Computed values

TaPd5 (space group Cmmm) was studied in r2SCAN, where its a* minus b* in the CIE L*a*b* colour space equals 5.7. Within r2SCAN, HfTaN2 (space group P4/mmm) is found to have an a* minus b* in the CIE L*a*b* colour space of -6.3. Within r2SCAN, YNiIr2Si2 (space group Imma) is found to have an a* minus b* in the CIE L*a*b* colour space of 0.3. V6Mo5Fe (space group Immm) was studied in r2SCAN, where its a* minus b* in the CIE L*a*b* colour space equals -4.3. CoAl6 (space group Cmcm) was studied in r2SCAN, where its a* minus b* in the CIE L*a*b* colour space equals -3.2. Ag2Te3 (space group Fdd2) was studied in r²SCAN+rVV10, where its a* minus b* in the CIE L*a*b* colour space equals -2.5. YZr2Sn (space group Cmcm) was studied in r2SCAN, where its a* minus b* in the CIE L*a*b* colour space equals -7.7. Within r2SCAN, CaAl4 (space group I4/mmm) is found to have an a* minus b* in the CIE L*a*b* colour space of 8.9. Within r²SCAN+rVV10, MgNiIn4 (space group P4/mmm) is found to have an a* minus b* in the CIE L*a*b* colour space of 1.1. Within r2SCAN, Ho2HgPb3 (space group Cmmm) is found to have an a* minus b* in the CIE L*a*b* colour space of -2.5. Sc4Bi3Te (space group Cmmm) was studied in r2SCAN, where its a* minus b* in the CIE L*a*b* colour space equals 0.8. ScV2Al4 (space group I4/mmm) (wavelength: 633, thickness: 10) was studied in PBEsol, where its a* minus b* in the CIE L*a*b* colour space equals -16.1. HfTiN (space group Cmmm) was studied in r2SCAN, where its a* minus b* in the CIE L*a*b* colour space equals -0.9. Within r2SCAN, YCo9Si2 (space group I4_1/amd) is found to have an a* minus b* in the CIE L*a*b* colour space of 2.6. Within r2SCAN, SrCu9Ge4 (space group I4/mcm) is found to have an a* minus b* in the CIE L*a*b* colour space of -10.8.